With DFT-PBEsol, we obtain for GaNb$_{3}$N (Cmcm, #63) (-0.8% biaxial strain in the (001) plane) an average DOS within approximately ±0.2 eV of the Fermi level of 0.502 states/eV per atom, an E$_{strained}$ − E$_{unstrained}$ of 2.261 meV/atom and a mean in-plane stress (negative in compression) of -3.225 GPa.
Calculations on PbIrBa (P4/nmm, #129) (at 8 GPa) with DFT-PBEsol yield a cell volume per atom of 24.9 Å³ per atom.